Relaxed structures from a DFT study of an ordered monolayer of the amine C18H39N (R-NH2 → RNH2*, R = octadecyl) on bare GaN(10-10)

They can include metastable forms, forms that only their symmetry keeps from distorting, and reference structures, such as a clean host or a free molecule. Many lattices were held, and may come from another functional. Learned potentials proposed many of the starting structures, and made any amorphous part.

A slab (36 C, 40 Ga, 78 H and 42 N atoms), relaxed in rev-vdW-DF2 with the first 40 atoms held:
196
Lattice="-2.1454 10.6106 0 -8.053 1.5158 0 0 0 54" pbc="T T F"
N -2.328 0.959 1
N -7.589 3.991 1
N -4.797 5.507 1
N -2.005 7.022 1
N -7.266 10.054 1
Ga -6.734 2.416 1.248
Ga -3.942 3.932 1.248
Ga -1.15 5.448 1.248
Ga -6.411 8.479 1.248
Ga -3.619 9.995 1.248
Ga -1.228 2.262 1.797
Ga -6.489 5.293 1.797
Ga -3.697 6.809 1.797
Ga -8.957 9.841 1.797
Ga -6.165 11.357 1.797
N -4.948 2.455 1.881
N -2.155 3.97 1.881
N -7.416 7.002 1.881
N -4.624 8.518 1.881
N -9.885 11.549 1.881
N -0.935 1.723 3.729
N -6.196 4.754 3.729
N -3.404 6.27 3.729
N -8.665 9.302 3.729
N -5.873 10.818 3.729
Ga -0.011 0.02 3.779
Ga -5.272 3.052 3.779
Ga -2.48 4.567 3.779
Ga -7.74 7.599 3.779
Ga -4.948 9.115 3.779
Ga -2.63 1.514 4.622
N -6.354 1.715 4.649
N -3.561 3.231 4.649
Ga -7.89 4.546 4.622
Ga -5.098 6.062 4.622
N -8.822 6.263 4.649
Ga -2.306 7.578 4.622
N -6.03 7.778 4.649
N -3.238 9.294 4.649
Ga -7.567 10.609 4.622
N -2.335 0.956 6.495
Ga -6.659 2.27 6.524
Ga -3.864 3.785 6.524
N -7.581 3.996 6.494
N -4.795 5.502 6.49
Ga -9.124 6.828 6.525
N -2.008 7.028 6.499
Ga -6.333 8.335 6.523
Ga -3.536 9.85 6.532
N -7.267 10.05 6.486
Ga -1.236 2.284 7.369
N -4.962 2.478 7.436
N -2.166 3.995 7.442
Ga -6.489 5.324 7.406
Ga -3.72 6.826 7.398
N -7.427 7.029 7.445
N -4.641 8.541 7.442
Ga -8.961 9.873 7.402
Ga -6.193 11.366 7.402
N -9.898 11.582 7.453
N -0.918 1.703 9.288
Ga -5.287 3.002 9.347
N -6.179 4.75 9.293
N -3.411 6.251 9.29
N -8.636 9.293 9.284
N -5.878 10.792 9.284
Ga -2.461 4.552 9.357
Ga -7.703 7.572 9.365
Ga -4.934 9.076 9.361
Ga -10.162 12.116 9.404
Ga -2.714 1.655 9.892
Ga -7.966 4.702 9.934
Ga -2.377 7.725 9.889
N -3.577 3.248 10.214
Ga -5.143 6.154 10.174
N -8.832 6.29 10.246
N -3.243 9.303 10.229
Ga -7.62 10.709 10.173
N -6.353 1.742 10.274
N -6.032 7.798 10.267
H -4.395 4.228 11.525
H -6.604 8.897 11.558
N -4.709 5.157 11.939
N -7.221 9.695 11.936
H -3.596 1.367 12
H -8.103 9.237 12.205
H -2.669 5.47 12.253
H -3.71 7.754 12.302
H -4.63 10.602 12.351
H -5.573 5.023 12.479
C -3.291 0.629 12.768
H -1.81 2.965 12.783
C -3.61 5.643 12.81
C -6.665 10.411 13.108
C -3.731 7.109 13.202
H -2.09 9.448 13.344
H -0.722 1.698 13.383
H -7.448 11.083 13.493
C -1.592 2.326 13.662
H -3.557 5.011 13.718
H -4.709 7.296 13.683
H -8.179 6.241 13.792
H -1.646 7.056 13.788
H -6.42 9.688 13.908
C -2.796 1.435 13.966
C -2.598 7.502 14.151
H -3.627 2.071 14.331
C -2.403 9.01 14.313
H -6.522 2.031 14.46
H -7.176 4.975 14.531
H -3.371 9.485 14.56
C -8.07 5.611 14.697
H -2.543 0.756 14.803
C -1.247 3.206 14.861
H -6.601 7.954 14.96
H -2.12 3.847 15.097
H -2.772 7.043 15.145
H -8.533 10.217 15.252
C -9.433 10.847 15.403
C -6.863 1.702 15.463
H -4.942 3.719 15.539
H -7.739 2.333 15.705
H -1.104 2.565 15.755
H -5.702 6.684 15.8
C -7.853 6.49 15.929
C -6.59 7.342 15.882
H -8.734 7.149 16.059
H -5.192 9.732 16.124
H -4.892 1.292 16.257
H -9.841 10.544 16.386
C -5.755 1.95 16.486
C -5.283 3.4 16.546
H -3.355 5.414 16.644
H -6.139 4.055 16.799
H -7.822 5.847 16.832
H -4.283 8.46 16.95
C -5.171 9.116 17.044
C -6.432 8.257 17.096
H -7.321 8.913 17.179
H -1.647 0.918 17.262
H -3.294 2.984 17.297
H -6.11 1.642 17.489
C -4.16 3.626 17.556
C -3.71 5.083 17.64
H -1.797 7.123 17.788
H -4.584 5.721 17.881
H -6.421 7.643 18.018
H -2.856 10.242 18.035
C -3.739 10.897 18.171
C -4.997 10.034 18.254
H -8.226 4.178 18.372
H -1.73 4.704 18.434
H -5.886 10.686 18.353
H -4.5 3.292 18.556
C -2.613 5.328 18.675
C -2.193 6.794 18.768
H -3.088 7.417 18.962
H -8.418 10.39 18.965
H -7.286 2.883 19.125
H -4.961 9.423 19.178
C -8.159 3.546 19.281
C -1.37 1.179 19.391
H -2.249 1.838 19.532
H -6.679 5.884 19.453
H -2.969 4.987 19.667
H -8.3 7.969 19.65
C -9.202 8.58 19.85
C -8.804 10.053 19.948
H -4.834 1.527 20.115
H -9.708 10.663 20.146
H -5.761 4.585 20.225
H -1.31 0.548 20.3
C -6.624 5.264 20.37
C -7.903 4.437 20.495
H -5.07 7.585 20.527
H -8.766 5.114 20.646
H -1.54 6.724 20.829
H -6.855 9.721 20.825
C -7.756 10.335 21.023
C -5.208 1.197 21.105
H -6.105 1.813 21.312
H -3.352 3.304 21.259
H -7.846 3.808 21.406
H -4.187 6.295 21.374
C -5.059 6.966 21.44
C -6.358 6.171 21.573
H -7.209 6.864 21.7
H -3.248 0.869 21.948
H -8.141 10.004 22.007
C -4.142 1.483 22.163
C -3.749 2.958 22.228
H -4.902 7.639 22.298
H -4.619 3.59 22.475
H -6.325 5.556 22.491
H -2.975 3.142 22.989
H -4.512 1.151 23.15

A slab (36 C, 40 Ga, 78 H and 42 N atoms), relaxed in rev-vdW-DF2 with the first 40 atoms held:
196
Lattice="-2.1454 10.6106 0 -8.053 1.5158 0 0 0 54" pbc="T T F"
N -2.328 0.959 1
N -7.589 3.991 1
N -4.797 5.507 1
N -2.005 7.022 1
N -7.266 10.054 1
Ga -6.734 2.416 1.248
Ga -3.942 3.932 1.248
Ga -1.15 5.448 1.248
Ga -6.411 8.479 1.248
Ga -3.619 9.995 1.248
Ga -1.228 2.262 1.797
Ga -6.489 5.293 1.797
Ga -3.697 6.809 1.797
Ga -8.957 9.841 1.797
Ga -6.165 11.357 1.797
N -4.948 2.455 1.881
N -2.155 3.97 1.881
N -7.416 7.002 1.881
N -4.624 8.518 1.881
N -9.885 11.549 1.881
N -0.935 1.723 3.729
N -6.196 4.754 3.729
N -3.404 6.27 3.729
N -8.665 9.302 3.729
N -5.873 10.818 3.729
Ga -0.011 0.02 3.779
Ga -5.272 3.052 3.779
Ga -2.48 4.567 3.779
Ga -7.74 7.599 3.779
Ga -4.948 9.115 3.779
Ga -2.63 1.514 4.622
N -6.354 1.715 4.649
N -3.561 3.231 4.649
Ga -7.89 4.546 4.622
Ga -5.098 6.062 4.622
N -8.822 6.263 4.649
Ga -2.306 7.578 4.622
N -6.03 7.778 4.649
N -3.238 9.294 4.649
Ga -7.567 10.609 4.622
N -2.33 0.96 6.49
Ga -6.656 2.269 6.521
Ga -3.868 3.799 6.514
N -7.595 3.989 6.499
N -4.795 5.518 6.493
Ga -9.123 6.82 6.524
N -2 7.022 6.487
Ga -6.34 8.342 6.523
Ga -3.541 9.856 6.514
N -7.272 10.062 6.504
Ga -4.022 0.77 7.415
Ga -1.254 2.274 7.411
N -4.954 2.486 7.438
N -2.178 3.989 7.439
Ga -6.505 5.327 7.379
Ga -3.691 6.845 7.406
N -7.434 7.033 7.448
N -4.633 8.552 7.431
Ga -8.977 9.844 7.428
N -9.901 11.567 7.439
Ga -8.017 1.521 9.324
N -0.929 1.697 9.284
Ga -5.282 2.995 9.323
Ga -2.439 4.574 9.318
N -6.171 4.727 9.294
N -3.375 6.276 9.264
Ga -4.972 9.089 9.315
N -8.683 9.284 9.316
N -5.857 10.825 9.294
Ga -7.728 7.585 9.397
Ga -7.966 4.676 9.943
Ga -5.153 6.217 9.927
Ga -7.64 10.733 9.97
N -6.358 1.727 10.225
N -3.545 3.206 10.165
N -8.83 6.261 10.215
N -6.028 7.795 10.211
N -3.24 9.285 10.163
Ga -2.592 1.491 10.281
Ga -2.302 7.579 10.324
H -3.691 3.483 11.145
H -3.449 9.656 11.11
H -4.142 5.329 11.737
N -2.327 0.874 12.033
N -2.155 7.194 12.151
H -1.529 6.401 12.329
H -4.408 1.156 12.401
H -6.029 9.298 12.4
H -1.506 1.222 12.532
H -4.164 7.74 12.472
H -5.862 3.531 12.579
C -4.004 5.611 12.809
C -3.504 0.751 12.908
C -3.419 7.024 12.869
H -6.11 6.032 13.065
H -3.244 4.891 13.18
C -5.94 9.917 13.316
C -5.324 5.416 13.544
H -7.634 7.748 13.535
C -5.757 3.951 13.602
H -8.072 10.19 13.608
H -7.514 1.728 13.695
H -3.392 1.375 13.818
H -7.897 4.226 13.829
H -3.306 7.286 13.942
H -5.066 9.52 13.866
H -4.954 3.362 14.088
C -7.207 9.765 14.154
C -7.058 3.745 14.372
H -1.257 4.691 14.504
C -7.517 8.306 14.486
C -7.382 2.28 14.648
H -5.227 5.803 14.576
H -1.544 7.189 14.855
H -1.452 1.008 15.01
H -6.653 7.846 15.003
H -3.075 9.147 14.99
H -6.513 1.809 15.149
H -7.113 10.348 15.092
H -6.99 4.282 15.34
C -8.778 8.135 15.328
C -0.565 0.592 15.526
H -2.938 3.034 15.505
C -1.148 5.162 15.503
H -3.264 5.534 15.762
C -2.983 9.753 15.912
H -8.394 6.115 16.01
H -4.627 7.546 16.168
H -5.104 10.021 16.222
C -2.451 4.995 16.284
H -8.629 8.594 16.325
H -0.446 1.199 16.446
C -2.854 3.537 16.49
H -2.109 9.344 16.455
H -4.603 1.355 16.606
H -4.989 3.847 16.697
C -4.24 9.585 16.759
H -2.044 3.007 17.027
C -4.551 8.132 17.106
H -6.301 5.979 17.201
C -4.162 3.372 17.261
H -2.354 5.488 17.272
H -6.666 8.472 17.36
C -4.51 1.915 17.558
H -3.704 7.69 17.667
H -4.14 10.175 17.692
H -6.643 2.187 17.814
H -8.37 10.319 17.813
C -5.842 7.971 17.902
H -3.668 1.444 18.101
H -4.092 3.93 18.216
H -8.036 4.386 18.243
C -6.224 6.518 18.167
C -5.791 1.754 18.373
H -8.346 6.879 18.367
H -5.412 6.015 18.726
C -8.25 10.915 18.74
C -7.538 6.376 18.931
H -5.751 8.508 18.867
H -1.866 7.208 19.051
H -2.312 9.705 19.069
C -7.934 4.927 19.205
H -5.708 2.351 19.302
H -7.386 10.476 19.271
H -1.625 1.258 19.379
H -2.004 3.764 19.447
C -9.503 10.774 19.602
H -7.116 4.42 19.751
H -7.462 6.921 19.892
C -1.177 3.281 20.003
C -1.785 7.815 19.975
H -3.534 5.668 20.168
H -3.901 8.17 20.198
C -1.555 1.835 20.322
H -3.682 2.167 20.496
H -5.434 10.258 20.512
H -9.378 11.372 20.526
H -9 8.891 20.551
C -3.083 7.694 20.772
H -0.74 1.362 20.904
H -1.079 3.849 20.949
C -2.87 1.708 21.09
C -3.481 6.257 21.104
H -5.291 4.122 21.219
H -5.6 6.648 21.223
C -5.375 10.872 21.426
H -2.689 5.781 21.714
H -2.993 8.278 21.709
C -4.82 6.16 21.837
H -6.348 10.802 21.94
H -2.805 2.301 22.021
C -5.233 4.721 22.144
H -4.614 10.414 22.078
H -6.218 4.675 22.635
H -4.502 4.23 22.806
H -4.765 6.742 22.775
